YScN2 (space group P4/mmm)
functional: PET-OMAD-S (machine-learned potential)
formation enthalpy: -1.91 eV atom⁻¹

CuPt-ordered Ga₂PAs, V_P× defect, 28 atoms/cell
functional: MS2
net spin magnetisation per cell: 0.976 μ_B
largest single-site spin moment (m_max): 0.067 μ_B

CoFe (space group Pm3̄m)
functional: revPBE
electronic DOS in a window of about ±0.2 eV centered on the Fermi energy: 0.801 states/eV per atom
spin polarization P close to the Fermi level: -69.77 %
largest single-site spin moment (m_max): 2.593 μ_B
observed: ordered moment 2.9 μB (for Fe)

SnGeSTe (space group Cm), (010) surface, 6.3 Å film
functional: GGA-PBE
calculated lowest direct bandgap: 0.925 eV

Al₂CTe(112̄0) surface (space group R3m), 9.2 Å thick layer
functional: SevenNet-0 (machine-learned potential)
surface formation energy: 0.38 J m-2

W₂Ag (space group Fmmm)
functional: EAM (force field)
modulus of rigidity (Hill average): 82.63 GPa
Young's modulus E in the Hill approximation: 218.2 GPa
ν (Hill average): 0.321
polycrystalline longitudinal elastic wave velocity vl: 4.472 km s⁻¹
isotropic aggregate VS: 2.299 km s⁻¹
ΘD (elastic): 299.1 K

3R graphite (C), B_C defect, 1 in every 32 substituted
functional: rev-vdW-DF2
calculated maximum bandgap in the neighbourhood of the Fermi energy: 0.257 eV
calculated energy of the lowest unoccupied state relative to the highest occupied state: 0.000 eV
observed: undoped C (diamond, Fd-3m): band gap 5.4 eV (300 K)

TiVSi₄(0 1 0) surface (space group Amm2), 3.5 Å thick layer
functional: GGA-PBE
electronic DOS in a window of about ±0.2 eV centered on the Fermi energy: 1.260 states/eV per atom

V₃GeN (space group Cmcm), B_N defect, 1 in every 6 substituted
functional: r²SCAN
electronic DOS in a window of about ±0.4 eV centered on the Fermi energy: 0.688 states/eV per atom

In5GaTe2Se4 (space group Cm), sheet, 1 layer
functional: HSE06@PBE
calculated lowest direct bandgap: 1.743 eV

ZnAl₃C₃ (space group R3m)
functional: GGA-PBEsol
electronic DOS in a window of about ±0.2 eV centered on the Fermi energy: 0.461 states/eV per atom

ferroelectric LiTaO3 (space group R3c), (11-20) surface, 5.1 Å film
functional: PBE0@PBE
calculated lowest direct bandgap: 6.436 eV
observed: bulk LiTaO3 (R3c): smallest direct gap 4.9 eV (298 K)

Fe₂AlGaF₁₀ (space group C2/m)
functional: PBE+D2
total magnetic moment per atom: 0.57 Bohr magnetons per atom

GeAsSe, V_Ge× defect (site 2 of 2) in a sheet, 24-atom supercell, elemental reference states
functional: GGA-PBEsol
remark: doubtful: it includes the strain energy of another functional's geometry
ΔEf: 2.30 eV

HfIrSi₂ (space group Pmn2₁)
functional: GGA-PBE
electronic DOS in a window of about ±0.4 eV centered on the Fermi energy: 0.391 states/eV per atom

ScInAl₂N₄ (space group Pm), Scᵢ× defect, 32 atoms/cell
functional: GGA-PBE
remark: doubtful
net spin magnetisation per cell: 0.236 μ_B
largest single-site spin moment (m_max): 0.028 μ_B

willemite-II Si3N4 (space group I-43d), neutral Si vacancy, 28-atom cell
functional: GGA-PBEsol
net spin magnetisation per cell: 4 μ_B
largest single-site spin moment (m_max): 0.435 μ_B

W₂Mo(101̄0) surface (space group P3̄m1), 11.6 Å thick layer
functional: PET-OMAD-S (machine-learned potential)
surface formation energy: 3.62 J m-2

MoIr(101̄0) surface (space group R3̄m), 4.7 Å thick layer
functional: revPBE
electronic DOS in a window of about ±0.2 eV centered on the Fermi energy: 0.901 states/eV per atom

ZrTiSn2S4Se4, sheet
functional: GGA-PBEsol
E_mix (reference: TiSnS₂Se₂ and ZrSnS₂Se₂ sheets of the same type): 4.393 meV/atom

α-TiO(1 0 0) surface, 12.3 Å thick layer
functional: r²SCAN
electronic DOS in a window of about ±0.2 eV centered on the Fermi energy: 0.578 states/eV per atom

MgHg₂Te₃(1 0 0) surface (space group I4̄m2), 9.2 Å thick layer
functional: HSE06@PBE
ionization potential: 5.60 eV

TaNbC₂(101̄0) surface (space group R3̄m), 4.6 Å thick layer
functional: vdW-DF-cx
remark: doubtful: it includes the strain energy of another functional's geometry
surface formation energy: 4.03 J m-2

RhCo(112̄0) surface (space group P6̄m2), 5.2 Å thick layer
functional: GGA-PBEsol
mean distance to the closest neighbouring atom: 2.435 Å
height difference between the highest and lowest nuclei in the film: 3.967 Å
shortest nearest-neighbor distance: 2.384 Å